Computed values

[PET-OMat-S (machine-learned potential)] ordered Sn0.3125Ge0.6875 [Pm, No. 6], biaxially strained by +1.6% in the (001) plane, cell otherwise fixed: energy difference ΔE with respect to the unstrained lattice = 5.052 meV atom⁻¹, average in-plane stress (σxx + σyy)/2 (tensile > 0) = 1.756 GPa
[DFT (PBE)] In2GaN2As [P3m1], -1% uniaxial strain along [0001]: energy difference ΔE with respect to the unstrained lattice = 0.839 meV atom⁻¹, axial stress under uniaxial loading (tensile positive) = -1.380 GPa
[PET-OMat-S+D3(BJ) (machine-learned potential)] TiSn3S7Se [P3m1], -1.6% uniaxial strain along [1-100]: energy difference ΔE with respect to the unstrained lattice = 2.053 meV atom⁻¹, axial stress under uniaxial loading (tensile positive) = -1.857 GPa
[PET-MAD-S 1.6 (machine-learned potential)] zinc blende Si0.5Ge0.5 [F-43m, No. 216], biaxially strained by +3.6% in the (110) plane, cell otherwise fixed: energy difference ΔE with respect to the unstrained lattice = 31.62 meV atom⁻¹, average in-plane stress (σxx + σyy)/2 (tensile > 0) = 6.032 GPa
[GFN1-xTB (tight binding)] WZ gallium arsenide, (0001) in-plane biaxial strain of -1.5%: energy difference ΔE with respect to the unstrained lattice = 4.290 meV atom⁻¹, average in-plane stress (σxx + σyy)/2 (tensile > 0) = -1.990 GPa
[PET-OMAD-S (machine-learned potential)] Ni3S2 [R32], -2.4% uniaxial strain along [11-20]: energy difference ΔE with respect to the unstrained lattice = 3.633 meV atom⁻¹, axial stress under uniaxial loading (tensile positive) = -3.808 GPa
[DFT-LDA] Be2Ge2Pb [P4/nmm, No. 129], uniaxially strained by +4.5% along [100]: energy difference ΔE with respect to the unstrained lattice = 5.166 meV atom⁻¹, axial stress under uniaxial loading (tensile positive) = 2.356 GPa
[DFT (PBE)] Cd5Pd5Sr2 [P-6m2, No. 187], (0001) in-plane biaxial strain of +2.4% (remark: doubtful): energy difference ΔE with respect to the unstrained lattice = 7.437 meV atom⁻¹
[EAM (force field)] Co9Fe [Amm2, No. 38], -3% [010] uniaxial strain, lateral dimensions fixed: energy difference ΔE with respect to the unstrained lattice = 8.743 meV atom⁻¹, axial stress under uniaxial loading (tensile positive) = -9.114 GPa
[DFT (PBEsol)] MgAg2SiS4 [I-4], +4.5% biaxial strain in the (001) plane, other dimensions held: energy difference ΔE with respect to the unstrained lattice = 33.38 meV atom⁻¹, average in-plane stress (σxx + σyy)/2 (tensile > 0) = 5.124 GPa
[DFT (PBEsol)] ruthenium diselenide (RuSe2) [Pnnm, No. 58], -2.4% [010] uniaxial strain, lateral dimensions fixed: energy difference ΔE with respect to the unstrained lattice = 11.62 meV atom⁻¹, axial stress under uniaxial loading (tensile positive) = -8.674 GPa
[MACE-MPA-0 (machine-learned potential)] Al2LaO6Y [R32, No. 155], uniaxially strained by -2% along [0001]: energy difference ΔE with respect to the unstrained lattice = 4.688 meV atom⁻¹, axial stress under uniaxial loading (tensile positive) = -7.040 GPa
[SevenNet-l3i5 (machine-learned potential)] AlGa5N6 [Cm, No. 8], uniaxially strained by -2.4% along [010]: energy difference ΔE with respect to the unstrained lattice = 5.625 meV atom⁻¹, axial stress under uniaxial loading (tensile positive) = -6.572 GPa
[MACE-MPA-0+D3(BJ) (machine-learned potential)] alpha-quartz beryllium fluoride [P3_121, No. 152], shear strain of +0.75% between the [11-20] and [0001] directions: energy difference ΔE with respect to the unstrained lattice = 0.069 meV atom⁻¹, shearing stress = 0.249 GPa
[MACE-MPA-0 (machine-learned potential)] Co7Mo3Nb3 [R3m, No. 160], uniaxially strained by +1% along [0001]: energy difference ΔE with respect to the unstrained lattice = 1.081 meV atom⁻¹, axial stress under uniaxial loading (tensile positive) = 2.635 GPa
[WC] rock salt lead telluride [Fm-3m, No. 225], (001) in-plane biaxial strain of -1%: energy difference ΔE with respect to the unstrained lattice = 2.871 meV atom⁻¹, average in-plane stress (σxx + σyy)/2 (tensile > 0) = -1.418 GPa
[MACE-MPA-0 (machine-learned potential)] ordered Ge0.25Si0.75O2 [P3, No. 143], uniaxially strained by +0.8% along [0001]: energy difference ΔE with respect to the unstrained lattice = 0.639 meV atom⁻¹, axial stress under uniaxial loading (tensile positive) = 1.532 GPa
[PBE+D3(BJ)] Mo3ReS4Se4 [P3m1, No. 156], (0001) in-plane biaxial strain of +2%: energy difference ΔE with respect to the unstrained lattice = 8.194 meV atom⁻¹, average in-plane stress (σxx + σyy)/2 (tensile > 0) = 3.578 GPa
[DFT (PBEsol)] potassium fluorotitanate (K2TiF6) [P-3m1, No. 164], shear strain of +3% between the [11-20] and [1-100] directions: energy difference ΔE with respect to the unstrained lattice = 0.762 meV atom⁻¹, shearing stress = 0.540 GPa
[DFT (PBE)] Al3BSb4 [P-43m], -2% uniaxial strain along [001]: energy difference ΔE with respect to the unstrained lattice = 2.037 meV atom⁻¹, axial stress under uniaxial loading (tensile positive) = -1.197 GPa
[GFN1-xTB (tight binding)] CdPb6Se8Zn [P2/m, No. 10], (001) in-plane biaxial strain of +1.5%: energy difference ΔE with respect to the unstrained lattice = 2.756 meV atom⁻¹, average in-plane stress (σxx + σyy)/2 (tensile > 0) = 0.981 GPa
[PBE+D3(BJ)] MoS2Se2W [P-6m2, No. 187], (0001) in-plane biaxial strain of +1.2%: energy difference ΔE with respect to the unstrained lattice = 4.206 meV atom⁻¹, average in-plane stress (σxx + σyy)/2 (tensile > 0) = 2.971 GPa
[DFT (PBE)] scandium(III) selenide (Sc2Se3) [Pnma, No. 62], (100) in-plane biaxial strain of -2%: energy difference ΔE with respect to the unstrained lattice = 7.213 meV atom⁻¹, average in-plane stress (σxx + σyy)/2 (tensile > 0) = -2.722 GPa
[DFT (PBEsol)] Ba2S6TiV [P-3m1, No. 164], (0001) in-plane biaxial strain of +0.75%: energy difference ΔE with respect to the unstrained lattice = 0.695 meV atom⁻¹, average in-plane stress (σxx + σyy)/2 (tensile > 0) = 0.865 GPa